## aqueous oxidation of the Si-Si bond of SiF-Si at a corner of a ten-atom cage cut from silicon and capped with H, as on a (111) face (a cluster model of silicon) by H2O2, stepwise oxidation mechanism, 3 additional explicit waters, etchant concentration 1 mol/L
PBE0-D3(BJ)/SMD//B3LYP-D4 results
remark: this method missed its lab check
free energy of the pre-reaction complex with respect to the isolated reactants at 25 °C: 27.7 kJ mol⁻¹
ΔG(INT) vs. separated reactants (adduct, 25 °C): 70.7 kJ mol⁻¹
G(TS2) − G(separated reactants) at 25 °C (TS2: Si–O formation, Si–Si and O–O cleavage, 2 H transfers): 74.0 kJ mol⁻¹
free energy of the product complex with respect to the isolated reactants at 25 °C: -452.2 kJ mol⁻¹

## Cl atom adsorbed on an otherwise clean β-Si3N4(0001) slab, areal density of adsorbates: 0.67 nm⁻²
r²SCAN+rVV10 results
remark: the surface is metastable, as it has a lower form
shortest Cl_ads–Si_surf bond distance: 2.02 Å

## alpha-quartz SiO2 in P3221, N on O's site next to interstitial Cu, charge +1, spin 1/2, about C1 symmetry, nucleus: O with 2 Si at 1.63 to 1.67 Å and 1 Cu at 2.31 Å, 2.31 Å from the atom with the most spin
DFT-HSE06 results
¹⁷O isotropic hyperfine coupling constant: -27.7 MHz
anisotropic ¹⁷O hyperfine coupling constant b (A∥ = a + 2b): -7.60 MHz
¹⁷O nuclear quadrupole coupling e²Qq/h: -4.73 MHz
quadrupolar asymmetry parameter ηQ: 0.63
net spin within the atom's Voronoi cell: 0.038 electrons
spin-up minus spin-down s occupation in the atom's PAW sphere: 0.003 electrons

## cyclo[C(CH(CH3)2)CH2CH2C(CH3)CHCH](ads) on Ru(0001)
optB88-vdW//rev-vdW-DF2 results
remark: the same calculation in rev-vdW-DF2 missed its lab check
adsorption energy, with more negative values meaning stronger binding: -2.33 eV
formation energy ΔEf with respect to gaseous CH4 and H2: 6.30 eV

## wurtzite GaN co-doped with Zn (12.5% of cation sites) and Ti (12.5% of cation sites), 0 GPa, one Ga36Zn6Ti6N48 quasirandom supercell, spatially uniform +P to −P switching through P6_3/mmc
DFT-PBEsol results
remark: not checked against measurements
polarisation switching barrier: 311.5 meV per formula unit
E_reversed − E_initial (dopants fixed in place): -1.3 meV per formula unit
Ps = ΔP/2 along the c axis: 130.7 μC/cm²

## AlNi in Pm-3m, cubic, unsupported (110) film with a thickness of 1.82 nm, made, 9 ML thick
DFT-r2SCAN results
DOS at EF: 0.432 states/(eV atom)

## bare monoclinic HfO2(-111), C atom (in C5H7O2; bonded to O and 2 C; one of 2 alike) of reacted acetylacetone (enol) (split into C5H7O2 (on Hf) and H (on O)), coverage 0.76 per nm²
r²SCAN ΔSCF on r²SCAN+rVV10 geometries results
remark: its lab check passed, but had no case like this; other products may be lower; less sure, as electrons probably drifted into a level that the hole pulls down
EB(C 1s) (adsorbate-free surface E_vac = 0, calibrated to one experimental line): 292.33 eV

## reaction SnFI(g) + e⁻ → SnF⁺(g) + I⁻(g) + e⁻
CCSD(T)//ωB97X-D3(BJ) results
remark: not checked against measurements
thermodynamic threshold energy at 0 K: 7.04 eV

## amorphous Al2O3 surface bearing 7.2 OH groups per nm², reaction SiH4 → SiH3* + H*, 10 Pa gas pressure, 1.11 nm² cell
transition-state theory on rev-vdW-DF2//r²SCAN+rVV10 results
remark: this method missed its lab check on sticking probabilities; includes a surface proton's move; one patch of a glass that a learned potential made; the slab has a lower form; with estimated vibrations
log10(k/s⁻¹) from the adsorbed state at 250 °C: 1.5

## I* on O-precovered, Si-terminated tetragonal MoSi2(112) (14.5 O/nm²), 1.24 nm² surface supercell
rev-vdW-DF2 results
remark: this method missed its lab check on clean surfaces; the surface itself rearranges; the layer has a lower arrangement that the search missed; may include a further rebuilding of the surface
adsorption energy, with more negative values meaning stronger binding: -2.77 eV
change in adsorption energy relative to the clean surface (positive = weaker binding): -0.05 eV

## anatase TiO2:La,H (1 La replacing Ti, 1 interstitial H, 16-formula-unit cell), lowest arrangement found, stress-free, space group Pm, the ideal anatase cell's axes a ≤ b, single domain at 0 K and fixed strain
DFT (LDA) results
remark: the same calculation in r2SCAN+rVV10 missed its lab check
directionally averaged static relative permittivity εr: 38.6
static εr (E ∥ a): 43.1
static dielectric constant along b: 46.7
static permittivity εc: 26.1

## loss of H2O from GeF4(OH2) to give GeF4 in the gas phase
ωB97M-V//ωB97X-D3(BJ) results
remark: not checked against measurements
energy required to break the bond at T = 0 K: 0.31 eV

## aqueous C2H6O7P2²⁻, singlet, protonated at alcohol O and phosphoryl O ×2; ligand, in any protonation state: 1-hydroxyethane-1,1-diphosphonate
ωB97M-V/SMD//B3LYP-D4 with no outer waters results
most negative donor atom charge (IAO): -1.14 e
partial charge on the most positive H atom from intrinsic atomic orbital analysis: 0.421 e

## first transition state in the aqueous oxidation of the Si-Si bond of Si(OH)-Si at a corner of a ten-atom cage cut from silicon and capped with H, as on a (111) face (a cluster model of silicon) by H2O2, 3 further explicit waters, etchant at 1 mol/L, multistep oxidation; at this point: Si-O forms and H transfer
B3LYP-D4/C-PCM results
internuclear distance of the scissile Si–Si bond to the leaving group: 2.362 Å
imaginary frequency (absolute value): 260 cm-1
incipient Si–O bond length: 2.017 Å
forming bond–leaving group bond angle: 85 °

## As2Se3 in C2/m, monoclinic, point defect Mg_As, 4i Wyckoff site, 6 Se neighbours, mean distance 2.68 Å
DD-RSH-CAM results
remark: this method missed its lab check
most positive stable charge state: 0.00 e
lowest thermodynamically stable charge state: -1 e

## nickel on the Sc sublattice at the Σ5 (210)[001] symmetric tilt grain boundary in L1₂-ordered Al3Sc, solute coverage 2.68 atoms/nm²
LAK + Landauer transport results
remark: the same calculation in r2SCAN missed its lab check on pure metals' clean boundaries; may not be converged
ΔγGB (specific resistance change from the clean GB): 0.92 fΩ m²
area-normalized resistance: 2.48 fΩ m²
mean probability of electron backscattering at the interface: 58.8 %
Landauer conductance per unit area: 0.2369 ×10¹⁵ S/m²

## amorphous In-Ga-Zn oxide (In:Ga:Zn = 5:1:3), O atom (bonded to 3 In; 3.31 Å from the defect) at an O vacancy holding one H (charge +1; as H on metal; the missing O was bonded to 3 In and 1 Zn; nearest metals In at 2.0 Å, In at 2.4 Å, In at 2.5 Å, Zn at 2.9 Å and In at 3.4 Å)
DFT-r2SCAN results
remark: not checked against measurements; a learned potential made the glass; the structure isn't a minimum in HSE06; without the cell's charged background, about 0.2 eV higher per unit of positive charge; with the core hole its sign may differ
initial-state O 1s core-level binding energy shift relative to the O average in the defect-free film: -0.27 eV
O 1s binding energy shift without final-state effects, relative to the same atom in the absence of the defect: 0.10 eV

## Na2Si2O5 glass, reaction Si-O + H2O → Si-OH + H-O of one molecule with one Si-O bond, Si–O scission at a site chosen as representative, 1.56 Å bond, target Si bound to 4 O, leaving-group O shared by 1 Si and 3 Na at 112°, 113° and 144° to the cleaved bond
PBE0-D3(BJ) on r²SCAN+rVV10 geometries results
remark: a learned potential made the glass; the attacked bond doesn't fully break
computed HOMO–LUMO gap of the transition-state cell at Γ: 6.05 eV
computed Γ-point electronic gap of the cell in the reaction's final state: 6.09 eV

## zinc-blende ZnS, point defect Ge_Zn, most favourable atomic arrangement for each defect charge
DD-r²SCAN results
remark: not checked against measurements
E(+/0) - E_VBM: 1.94 eV
linear pressure coefficient of ε(+1/0) − E_VBM: 26 meV/GPa
d(EC − ET)/dp, +1/0 level: 36 meV/GPa

## the sublimation 1/4 Nb4Cl16F4(s) → NbCl4F(g), molecular crystal, space group P-1, 1 formula unit per primitive cell
r²SCAN-D4//rev-vdW-DF2 results
remark: the same calculation in rev-vdW-DF2 missed its lab check on differences between like compounds
ΔE_sub (static, no vibrations): 86.7 kJ mol⁻¹
Δ_subH at 298 K: 82.2 kJ mol⁻¹

## chlorine-assisted activation H2* + Cl* → HCl* + H* on Rh(111) precovered with 7.0 Cl per nm², 1.01 nm² surface supercell
RPBE//rev-vdW-DF2 results
ΔE‡ from the separately adsorbed reactants: 0.94 eV
Ea of the reverse step, with the products adsorbed apart as the reference: 1.38 eV

## Rh2Si in Pnma, orthorhombic, random distribution of silicon vacancies, concentration 19% on the silicon sublattice, 6.2 per 100 sites overall
DFT-PBEsol results
remark: the perfect host distorts too
closest Si···Si contact: 3.10 Å
shortest Si–Rh distance: 2.36 Å
closest Rh···Rh contact: 2.53 Å

## gaseous OsCp2, name: bis(cyclopentadienyl)osmium
PBE0-D3(BJ)//ωB97X-D3(BJ) results
remark: not checked against measurements
adiabatic ionization potential: 6.92 eV

## amorphous In-Ga-Zn oxide (In:Ga:Zn = 3:1:2), In atom (bonded to 6 O; 3.27 Å from the defect) at interstitial H (charge -1; as H on metal; nearest metals Zn at 1.7 Å, In at 1.9 Å, Ga at 2.4 Å, Zn at 3.2 Å and In at 3.3 Å)
LAK on r²SCAN geometries results
remark: such values missed their lab check, which had only other elements; a learned potential made the glass; usually not the lowest form at this charge
QCC C_Q for In-115: -284 MHz

## InF3 (01-12), reaction In* + F* + H(Me2amd)(g) → In(Me2amd)* + HF(g) (Me2amd = N,N'-dimethylacetamidinate) at a top In atom (originally bonded to 6 F), surface unit cell of 1.17 nm²
rev-vdW-DF2//r²SCAN+rVV10 results
remark: not checked against measurements
reaction energy of the ligand's uptake: -0.74 eV

## bare Mo(110), reaction MoCl4* → MoCl3* + Cl* (further dissociation; following MoCl5 → MoCl4* + Cl*; the grafted Mo is bonded to four Mo of the surface), 1.12 nm² cell
r²SCAN+rVV10 results
remark: not checked against measurements; other bonds change too
energy of reaction: -0.53 eV

## outward oxygen transport at the (111)-oriented platinum surface, from the preferred subsurface site in the top 2.15 Å to the preferred adsorption site, at 2.1 O atoms per nm²
r²SCAN+rVV10 on rescaled rev-vdW-DF2 geometries results
effective barrier for the overall process, ZPE not included: 0.86 eV

## bcc Mo(110) / 7.1 Cl atoms per nm² / bcc W(110) junction, bottom → top, ε_max = 0.3%, close-packed rows ∥
DFT-r2SCAN results
remark: this method missed its lab check; an idealized interface; a lower structure may exist
work of separation along the weakest cleavage plane: 1.43 J m⁻²

## V_O + N near the interface of a-SiO2 on a-InGaZnO4, depth in a-InGaZnO4 = 6.4 Å, relative to interface 1
DFT-HSE06 results
remark: one site in one model; a metastable level; the glass itself may hold the carrier; includes a wider rearrangement of the stack; this method missed its lab check
Fermi level above the amorphous InGaZnO4 VBM at which charge states +2 and +1 have equal formation energy: 2.46 eV
Fermi level above the amorphous InGaZnO4 VBM at which charge states +1 and 0 have equal formation energy: 2.07 eV

## atomic cobalt adsorbed as a layer on Al/Co-terminated CoAl(110), 0.91 nm² surface supercell
rev-vdW-DF2 results
remark: not checked against measurements; at best metastable in rev-vdW-DF2
mean energy of formation per adsorbate from Co(s) at 19.7 per nm²: 0.40 eV

## bulk tetragonal (P4mm) BaTiO3, at -0.6% biaxial strain in its (001) plane
PBEsol on r²SCAN+rVV10 geometries results
remark: not checked against measurements
computed band gap: 1.8 eV

## amorphous InGaZnO_x (In/Ga/Zn molar ratio 1/3/6), Ga atom (with a share of the trapped electrons; neighbours O at 1.84, 1.87 and 1.93 Å; nearest metal Ga at 2.37 Å; 5.21 Å from the defect) at an O vacancy holding one H (charge -1; as H on metal; the missing O was bonded to 1 Ga and 3 Zn; nearest metals Ga at 1.8 Å, Zn at 1.9 Å, Zn at 2.2 Å, Zn at 2.6 Å and Zn at 3.3 Å)
LAK ΔSCF on r²SCAN geometries results
remark: not checked against measurements; a learned potential made the glass; metals trap two of the electrons, and in HSE06 such forms are almost never as stable as charge +1; without the cell's charged background, about 0.2 eV higher per unit of positive charge
gallium 2p core-level binding energy minus its mean value in the film without defects: -0.58 eV